Calculated properties

With HSE06+rVV10 on r²SCAN+rVV10 geometries, we obtain for one Cs atom on free-standing monolayer h-BN with a divacancy (remark: not checked against measurements) a penetration barrier through the sheet from the landing site of 5.60 eV.
Calculations on a vacuum-separated HfO2 (011) slab containing 8 cation planes and constructed from the non-centrosymmetric orthorhombic structure (space group Pca2_1) (polar axis [001], H2O-covered surfaces (5 H2O/37 Å² each)) with r²SCAN+rVV10 (remark: not checked against measurements) yield a mean Bader charge of the cations in cation layer 7 from the face the polarization points toward of 2.66 e and a mean Bader charge of the cations in cation layer 8 from the face the polarization points toward of 2.68 e.
With RPBE, we obtain for Zr substituting for Ni at the Σ9 (221)[1-10] symmetric tilt grain boundary in CsCl-type NiAl (boundary decorated with one Zr atom per 0.25 nm², elongated along its normal at 0 K with the cross-section held fixed, bicrystal cell of 56 sites, smallest width 4.0 Å, interboundary distance 14 Å) (remark: not checked against measurements; a lower structure of the boundary may exist; a rearranged structure's, as it gave way in part first, so it may depend much on the loading steps; usually a few % past an instability) a σ_ideal (peak normal tensile stress) of 16.7 GPa.
Calculations on aqueous Si-O scission with NH2O⁻ as the etching species (Si(OH)F2-OSiH3 cluster for SiO2) (3 extra explicit H2O, [etchant] = 1 M, associative pathway) with ωB97M-V/SMD//B3LYP-D4 (remark: this method missed its lab check) yield a relative electronic energy of the pre-reactive complex (separated reactants set to zero) of -108.6 kJ mol⁻¹, an electronic energy ΔE of transition state 1 (2 hydrogen transfers and Si–O bond formation) referenced to the free reactants of -65.6 kJ mol⁻¹, an electronic energy of adduct IM1 with respect to the separated reactants of -148.0 kJ mol⁻¹, an E_elec of the Si–O bond-forming transition state TS2 relative to the sum of the isolated reactant energies of -94.8 kJ mol⁻¹, an electronic energy of the addition intermediate Int2 relative to the separated-reactant asymptote of -113.3 kJ mol⁻¹ and an E_elec(TS3, Si–O cleavage) − ΣE_elec(isolated reactants) of -69.5 kJ mol⁻¹.
Calculations on the reaction F(g) → F(surface) on MoS2 nanosheet one layer thick, carrying 2.9 F adatoms per square nanometre (lateral cell area of 1.40 nm²) with rev-vdW-DF2//r²SCAN+rVV10 (remark: not checked against measurements; a rebuilt layer, which a real surface needn't reach; its electronic state is in doubt) yield a mean ΔE_rxn from zero up to this coverage of -2.45 eV.
With RPBE + dilute-defect thermodynamics with r²SCAN vibrations, we obtain for a Ti self-interstitial in Al3Ti [I4/mmm, tetragonal] (D0_22-ordered tetragonal phase, Ti interstitial sharing an Al site with the Al atom, Ti-Al axis ≈ ⟨001⟩) (remark: not checked against measurements) a log10 of the equilibrium defect concentration per lattice site at 400 °C in the stoichiometric crystal of -30.2, a log₁₀ of the thermal-equilibrium defect concentration per lattice site at 400 °C for an 0.2 at.% Al excess of -34.9 and a log₁₀ of the thermal-equilibrium defect concentration per lattice site at 400 °C for an 0.2 at.% Ti excess of -25.5.
Calculations on the Cl dopant at the O site of amorphous In-Ga-O with cation ratio In:Ga = 2:1 (O site originally coordinated by two Ga (1.87, 1.89 Å) and two In (2.41, 2.47 Å), Fermi level at the CBM, relative to ½Cl2 and ½O2) with HISS (remark: a learned potential made the glass; not checked against measurements; one site in one model) yield an E_f (q = +1) of 2.72 eV and an E_f (q = -1) of 3.53 eV.
Calculations on yttrium replacing zirconium paired with a vacancy of oxygen at the 180-degree domain wall on (010) in polar orthorhombic (Pca21) ZrO2 (tetragonal mode preserved across the wall, polar layers in registry, charge state +1, defect pair at (0, 0, 0) and (-0.25, -0.25, 0.25) in the nonpolar parent cell, 3-fold coordinated O site, one pair per 54 Å² of wall, wall motion with O remaining inside its cation tetrahedron) with LDA on r²SCAN+rVV10 geometries (remark: not checked against measurements) yield an activation energy for motion of an equal area of pristine domain wall of 0.174 eV.
With r²SCAN with semicore states, we obtain for an In atom (bonded to 5 O at 2.13 to 2.19 Å) in melt-quenched amorphous InGaZnO4 (quench rate 3 K/ps) (defect-free, melt-quenched sample 7) (remark: such values missed their lab check, which had only other elements; a learned potential made the glass; the sign means little, as η is near 1) a ¹¹⁵In nuclear quadrupole coupling constant (C_Q) of 115 MHz.
Calculations on the gas-phase reaction GaH2(NEt2) → GaH(NEt2) + H with PBE0-D3(BJ) (remark: not checked against measurements) yield a BDE at 298 K of 327.8 kJ mol⁻¹ and an entropy of reaction at 298 K and 1 bar of 122 J/(mol K).
Calculations on an In atom (bonded to 5 O at 2.07 to 2.19 Å) in amorphous multicomponent oxide with In, Ga and Zn cations in a mole ratio of 2:1:1 (defect-free, melt-quenched sample 5) with r2SCAN meta-GGA (remark: such values missed their lab check, which had only other elements; a learned potential made the glass; the sign means little, as η is near 1) yield a ¹¹⁵In nuclear quadrupole coupling constant (C_Q) of -205 MHz and an electric-field-gradient (EFG) asymmetry η of 0.96.
With r²SCAN+rVV10//rev-vdW-DF2, we obtain for BH3* dissociation to BH2* + H* at the (0001) surface of cobalt (remark: not checked against measurements) a reaction energy relative to isolated adsorbed species, without coadsorbate interactions of 0.15 eV.